a collision-limit estimate on ωB97M(2)//PBE0-D3(BJ) run on gas-phase reaction GeCl2(py) → GeCl2 + pyridine, py: pyridine (remark: not checked against measurements) finished: upper-bound log10 k(p→∞) at 200 °C, with k in s⁻¹ = 7.5, upper-bound log10 k(p→∞) at 300 °C, with k in s⁻¹ = 9.3, upper-bound log10 k(p→∞) at 400 °C, with k in s⁻¹ = 10.7
rev-vdW-DF2 run on SiH3SiH2SiH2 adsorbed on Sc/Si-terminated ScSi(010) (axes c < a < b) (remark: the program warned about an electronic state) finished: shortest Si–Sc bond length between adsorbate and surface = 2.77 Å, shortest H–Sc bond length between adsorbate and surface = 1.97 Å, d_max(Si-H) within the adsorbate = 1.71 Å, silicon–silicon bond length in the adsorbate = 2.36 Å
ωB97M-V//ωB97X-D3(BJ) run on the gas-phase dissociative ionization e⁻ + HfCl4(C2H4) → HfCl3(C2H4)⁺ + Cl + 2 e⁻ (remark: not checked against measurements) finished: thermochemical reaction threshold ΔE(0 K) = 11.26 eV
PBE0-D3(BJ)//ωB97X-D3(BJ) run on the gas-phase ion-pair formation e⁻ + SiFClBr2 → SiFClBr⁺ + Br⁻ + e⁻ (remark: not checked against measurements) finished: thermochemical reaction threshold ΔE(0 K) = 8.76 eV
ωB97M-V//ωB97X-D3(BJ) run on gas-phase dissociative ionization e⁻ + WO2(NMe2)2 → WO2(NMe2) + NMe2⁺ + 2 e⁻ (remark: not checked against measurements; a ground state's spin is unsure; the ion is taken intact, though it has a lower isomer) finished: thermochemical reaction threshold ΔE(0 K) = 12.60 eV
a collision-limit estimate on ωB97M-V//PBE0-D3(BJ) run on gas-phase reaction HfCp2(OEt)2 → HfCp2(OEt) + OEt (remark: not checked against measurements) finished: upper-bound log10 k(p→∞) at 200 °C, with k in s⁻¹ = -25.1, upper-bound log10 k(p→∞) at 300 °C, with k in s⁻¹ = -17.1, upper-bound log10 k(p→∞) at 400 °C, with k in s⁻¹ = -11.4
HSE06 on r2SCAN geometries run on a-InGaZnO4 obtained at a quenching rate of 3 K ps⁻¹, Ga atom (bonded to 4 O; 2.46 Å from the defect) at interstitial H (charge -1; as H on metal; nearest metals Zn at 1.5 Å, Ga at 2.5 Å, Ga at 2.7 Å, In at 2.9 Å and Ga at 3.0 Å) (remark: such values missed their lab check; a learned potential made the glass; usually not the lowest form at this charge; includes a lasting rearrangement of the glass; the sign means little, as η is near 1) finished: ⁷¹Ga quadrupolar coupling constant C_Q = 30.4 MHz
r2SCAN + Boltzmann transport with a constant mean free path run on ScRh3B [Pm-3m], r2SCAN structure (remark: this method missed its lab check) finished: ordinary Hall coefficient for ω_cτ ≪ 1 at 295 K (R_H < 0 for electrons) = 1.22 ×10⁻¹⁰ m³/C